[r2SCAN meta-GGA] monoclinic Ca4Cd2AsPSb2 (Cm, no. 8): average distance d_avg from As to the 6 nearest atoms = 2.877 Å, average distance d_avg from P to the 6 nearest atoms = 2.831 Å
[r2SCAN meta-GGA] monoclinic La8Sb3As2S3 (C2/m, no. 12): average distance d_avg from As to the 6 nearest atoms = 3.115 Å, average distance d_avg from Sb to the 6 nearest atoms = 3.144 Å
[r2SCAN meta-GGA] orthorhombic Y6AsPSb4 (Cmmm, no. 65): average distance d_avg from As to the 6 nearest atoms = 2.988 Å
[r2SCAN meta-GGA] monoclinic La2AsSe (C2/c, no. 15): average distance d_avg from As to the 6 nearest atoms = 3.048 Å